DFT results

compound; theory; remark; result
Li3Sb (100)/GaSb (110) stack; r2SCAN+rVV10 with HSE06 band edges; -; "E_v(Li3Sb) - E_v(GaSb) 0.06 eV; E_c(Li3Sb) - E_c(GaSb) 0.47 eV"
Ag (111) on top of As2O5 (101); r2SCAN+rVV10 with HSE06 band edges; this method failed a lab check: a barrier's change between two metals on one substrate; "Φ_Bn 0.38 eV; Φ_Bp 3.41 eV"
F-43m BeSe(100) on Pnma P2O5(100); r2SCAN+rVV10 with HSE06 band edges; -; "E_v(BeSe) - E_v(P2O5) 6.29 eV; E_c(BeSe) - E_c(P2O5) 2.02 eV"
YB12–InGaP2 (001) interface; r2SCAN meta-GGA; -; specific interface energy γ_i 1.15 J m-2
Li2CO3 (001)/Bi (0001) interface; r2SCAN+rVV10; this method failed a lab check: a work of adhesion's change between two substrates; "work of separation W_sep 0.23 J m-2; work of adhesion (capped at twice the metal surface energy) 0.23 J m-2"
Cmcm HfSi2(021) on Pm-3m HoTl(110); r2SCAN+rVV10; -; "work of separation W_sep 2.34 J m-2; shortest distance across the interface 2.78 Å; contact potential difference 1.09 eV"
Hf2Cu–InGaP2 (001) interface; r2SCAN with HSE06 band edges; this method failed its lab check; "Φ_Bn 0.62 eV; Φ_Bp 1.11 eV"
InGaSb2 (100) [zincblende (110)]/NiF2 (100) stack; r2SCAN+rVV10 with HSE06 band edges; -; "E_v(InGaSb2) - E_v(NiF2) 3.88 eV; E_c(InGaSb2) - E_c(NiF2) -2.00 eV"